Simulation summary

Q: What does MS1 give for RuPtO₄ [Cmmm] (+2.4% (001) biaxial strain)?
A: The volume is 11.1 Å³ per atom.

Q: What does HSE give for ordered Ge₀.₉Si₀.₁ [R3m]?
A: The formation energy is 0.01 eV per atom.